Calculated properties

With r2SCAN with HSE06 band edges, we obtain for Al$_{Mg}$ in Mg2 Mo3 O8 (P6$_{3}$mc) (site 2b at 1/3 2/3 0, in the growth that favours it most) (remark: further charges may be stable) a formation energy (charge +1, Fermi level at VBM) of -1.95 eV.

With HSE06 hybrid DFT, we obtain for the (11$\bar{1}$) surface plane of KOH·4H$_{2}$O (P2$_{1}$/c) (O-terminated, with KH$_{3}$ beneath, from the bulk band edges) an electron affinity of 0.8 eV.

With r2SCAN with HSE06 band edges, we obtain for N on Se's site in Cu3PSe4 (I-42m) (in the growth that favours it most) a formation energy (charge 0, Fermi level at VBM) of 2.23 eV and a formation energy (charge -1, Fermi level at VBM) of 2.26 eV.

Calculations on the (111) surface plane of Ba1 Cr2 La2 O9 Ti1 (Cmmm) (terminated by O (out of BaTiO), with a half layer of O, LaCr (out of LaCrO) and 2 O beneath, from the bulk band edges) with HSE06 hybrid DFT yield an E$_{vac}$ − E$_{VBM}$ of 6.1 eV.

Calculations on the (100) surface plane of low-temperature Ru$_{2}$Ge$_{3}$ (terminated by a half layer of Ge, with Ge and Ru beneath, from the bulk band edges) with HSE06 hybrid DFT yield an E$_{vac}$ − E$_{VBM}$ of 4.5 eV.

Calculations on the (010) surface plane of Al(OH)$_{2}$I·2H$_{2}$O (C2/c) (terminated by 2 H, with 2 O beneath, from the bulk band edges) with HSE06 hybrid DFT yield an electron affinity of 1.3 eV.

With r2SCAN+U, we obtain for a neutral Al vacancy in AlMoO3 (P21/m) (Al-rich) a formation energy E$_{f}$ of 6.5 eV.

With r2SCAN+rVV10 with HSE06 band edges, we obtain for As1 In1 S3 (Cmc2$_{1}$) a p-type limit of E$_{F}$ − E$_{V}$ of 0.26 eV and a depth of the n-type pinning level below E$_{C}$ of 0.63 eV.

With HSE06 hybrid DFT, we obtain for the Ba$_{Hf}$–Sn$_{Hf}$ complex in monoclinic HfO$_{2}$ (P2$_{1}$/c) a trap level E$_{t}$ − E$_{v}$ (−/2−) of 1.71 eV and a trap depth E$_{c}$ − E$_{t}$ (−/2−) of 3.97 eV.

Calculations on the (20-1) surface of monoclinic Cr3Se4 (C2/m) (ending in Se over Cr) with r2SCAN meta-GGA yield a WF of 4.7 eV.

With HSE06 hybrid DFT, we obtain for the Mg$_{Si}$–H$_{i}$ complex in low quartz (SiO$_{2}$) (remark: Mg_Si–H_i(-3) is lower with its parts further apart; the host may rearrange around Mg_Si–H_i(-3); Mg_Si–H_i(-3) may not be converged; shallow levels aren't counted) a lowest charge at which the defect is stable of -3 e.

Calculations on La on Ca's site in CaIn2O4 (Fd-3m) with HSE06 hybrid DFT (remark: further charges may be stable) yield a trap level E$_{t}$ − E$_{v}$ (+/0) of 3.51 eV and a trap depth E$_{c}$ − E$_{t}$ (+/0) of 0.05 eV.

Calculations on a random solid solution of TiAl$_{1-x}$Ga$_{x}$ (x = 0.25) (P4/mmm) with r2SCAN meta-GGA yield a mixing energy of -0.4 meV/atom, a regular solution parameter Ω of -0.004 eV per shared site, a net spin moment m$_{s}$ of 0.00 μB per atom, a D$_{calc}$ of 4.46 g cm⁻³ and a volume expansion relative to Vegard's rule of -0.1 %.

With r2SCAN meta-GGA, we obtain for the (110) surface plane of Fe$_{2}$AlO$_{4}$ spinel (Fd$\bar{3}$m) (terminated by a half layer of FeO$_{2}$, with FeAlO$_{2}$ beneath) a local moment on the iron atoms nearest the surface of 3.33 μB.

Calculations on Ca on Y's site in cubic Y2O3 (Ia-3) (site 8a at 0 0 0) with r2SCAN with HSE06 band edges (remark: further charges may be stable) yield a zero-phonon line energy E$_{ZPL}$ for capture of an electron by the defect with charge 0 of 4.65 eV, a reorganization energy for electron capture by the q = 0 defect of 1.05 eV, an average phonon energy for electron capture in charge state 0 of 49 meV, a Huang–Rhys factor S (lower bound, electron capture, q = 0) of 21.4, a classical electron capture barrier for charge state 0 of 3.08 eV and a luminescence peak if a centre of charge 0 captures an electron radiatively of 3.60 eV.

With r2SCAN meta-GGA, we obtain for the (10-11) surface of delta′-NbN (P63/mmc) (ending in half a plane of N over Nb) a mean of the two principal surface stresses (tension positive) of 3.8 N/m.

Calculations on a random alloy of CaMo0.75Mn0.25O3 (Pnma) with r2SCAN+U yield a mean atomic volume of 12 Å^3/atom.

With r2SCAN+rVV10, we obtain for the (001) surface plane of In2 Sb4 Sn1 Zn1 (I$\bar{4}$2m) (terminated by a half layer of Sb, with ZnSn beneath, from the bulk band edges) an E$_{vac}$ − E$_{VBM}$ of 4.8 eV.

With r2SCAN meta-GGA, we obtain for a self-trapped electron in Mg2TiO4 (P4122) a trapping energy E$_{trap}$ of 0.72 eV, a level depth from the CBM (E$_{CBM}$ − E) of 1.72 eV and a strain energy of the distorted lattice of 1.00 eV.

With r2SCAN with HSE06 band edges, we obtain for O$_{i}$ in O4 Sn1 Sr2 (Cmce) (remark: further charges may be stable) a trap level E$_{t}$ − E$_{v}$ (+/0) of 1.02 eV, a trap depth E$_{c}$ − E$_{t}$ (+/0) of 3.59 eV, a trap level E$_{t}$ − E$_{v}$ (0/2−) of 2.91 eV and a trap depth E$_{c}$ − E$_{t}$ (0/2−) of 1.70 eV.

With r2SCAN with HSE06 band edges, we obtain for O$_{i}$ in Li8 O9 Ta2 (P$\bar{1}$) (in the growth that favours it most) an energy of defect formation with the Fermi level at the gap centre of 1.07 eV.

Calculations on Mn on B's site in h-BN (P63/mmc) (in the growth that favours it most) with r2SCAN+rVV10 with HSE06 band edges yield an energy of defect formation with the Fermi level at the gap centre of 3.88 eV.

With r2SCAN meta-GGA, we obtain for the (01$\bar{1}$2) surface plane of Ru3 Sb2 Zr2 (R3m) (Ru-terminated, with 2 Zr beneath, from the bulk band edges) an E$_{vac}$ − E$_{VBM}$ of 3.7 eV.

Calculations on the (100) surface plane of Mo1 W3 (Fm$\bar{3}$m) (terminated by a half layer of WMo, with 2 W beneath) with r2SCAN meta-GGA yield an out-of-plane displacement of outer tungsten atoms (positive away from the slab centre) of -0.27 Å and an out-of-plane displacement of outer molybdenum atoms (positive away from the slab centre) of -0.25 Å.

Calculations on the (111) surface plane of L21 Ni$_{2}$NbAl (Al-terminated, with Ni beneath) with r2SCAN meta-GGA yield a WF of 4.2 eV.

Calculations on the Cl$_{O}$–V$_{O}$ complex in α-Al$_{2}$O$_{3}$ (R$\bar{3}$c) with PBE0 (remark: the host may rearrange around Cl_O–v_O(-1)) yield a trap level E$_{t}$ − E$_{v}$ (0/−) of 7.45 eV.

Calculations on a random solid solution of Mg$_{x}$Ca$_{1-x}$S (x = 0.246) (Fm$\bar{3}$m) with HSE06 hybrid DFT yield a calculated band gap E$_{g}$ of 3.6 eV.

With r2SCAN meta-GGA, we obtain for a random solid solution of AgAl$_{x}$Sc$_{1-x}$O$_{2}$ (x = 0.233) (R$\bar{3}$m) a mixing energy of 24.6 meV/atom, a regular solution parameter Ω of 0.550 eV per shared site, a D$_{calc}$ of 5.73 g cm⁻³ and a volume expansion relative to Vegard's rule of -0.1 %.

Calculations on the (100) surface plane of P1 Zr3 (P4$_{2}$/n) (Zr-terminated, with P beneath) with r2SCAN meta-GGA yield an E$_{surf}$ of 2.0 J m-2.

Calculations on the (100) surface of rock-salt CaTe (Fm-3m) (ending in CaTe over CaTe, from the bulk band edges) with r2SCAN+rVV10 yield an E$_{vac}$ − E$_{VBM}$ of 4.8 eV.

With r2SCAN with HSE06 band edges, we obtain for N on O's site in LaTa3O9 (C2/m) (site 8j at 0.01 0.24 0.77) (remark: further charges may be stable) a zero-phonon line energy E$_{ZPL}$ for capture of an electron by the defect with charge 0 of 2.18 eV, a reorganization energy for electron capture by the q = 0 defect of 1.15 eV, an average phonon energy for electron capture in charge state 0 of 60 meV, a Huang–Rhys factor S (lower bound, electron capture, q = 0) of 19.1, a classical electron capture barrier for charge state 0 of 0.23 eV and a luminescence peak if a centre of charge 0 captures an electron radiatively of 1.03 eV.

With r2SCAN meta-GGA, we obtain for a single Cu ↔ Si site swap in åkermanite-type Sr$_{2}$CuSi$_{2}$O$_{7}$ (charge: 0) an energy cost of swapping two nearby atoms of 1.56 eV.